crystal & symmetry & system & method & remark & surface energy σ [J m⁻²] \\
\hline
(100)-oriented As₄Ga₄InSb surface & Imm2, no. 44 & 8.3 Å thin film & PBEsol+D3 & doubtful: it includes the strain energy of another functional's geometry & 0.78 \\
Fr2WOCl5 & I4mm & (100) surface, 7.1 Å film & GGA-PBEsol & - & 0.09 \\
(110)-oriented ordered TlBr₀.₈I₀.₂ surface & I4/mmm, no. 139 & 6.6 Å thin film & GGA-PBEsol & - & 0.07 \\
(110)-oriented CrH₆Rb₃ surface & Fm-3m, no. 225 & 9.3 Å thin film & HSE & - & 0.35 \\